compound  space group  system  functional  remark  result
AlAg2Ba  R-3m, #166  -  r²SCAN  -  near-Fermi-level density of states (DOS, window half-width ≈ 0.2 eV) 0.517 states/eV per atom; ⟨v_F⟩ 6.083 10⁵ m/s
SnTaHf2S8  P3m1, #156  -  r2SCAN+D3(BJ)  -  near-Fermi-level density of states (DOS, window half-width ≈ 0.4 eV) 0.195 states/eV per atom
Pd6Ge2As  P31m, #157  Si_{Ge} defect, 1 of 12 replaced  r2SCAN+rVV10  doubtful: it includes the strain energy of another functional's geometry  ΔE_sub -0.34 eV
ordered HgS0.5Se0.5(110) surface  I-42d, #122  6.4 Å thin film  r²SCAN  -  VBM depth below vacuum 5.62 eV
Mo5Nb(010) surface  C2/m, #12  4.5 Å thin film  HSE06  -  near-Fermi-level density of states (DOS, window half-width ≈ 0.2 eV) 0.890 states/eV per atom
TlRb4F5  I4, #79  neutral V_{F} defect (6-fold site), 40-atom simulation cell  DSH  -  computed widest DOS gap near the Fermi level E_F 4.194 eV; computed highest occupied to lowest unoccupied eigenvalue gap 3.092 eV; net spin magnetic moment per cell 1 μB; largest on-site spin moment 0.100 μB
RhCaSiN  P4/nmm, #129  -  r²SCAN  -  near-Fermi-level density of states (DOS, window half-width ≈ 0.4 eV) 0.171 states/eV per atom
BeSnSb2  -  (110) film, about 11 Å thick (on the ordered crystal's own axes)  HSE06  -  VBM depth below vacuum 4.83 eV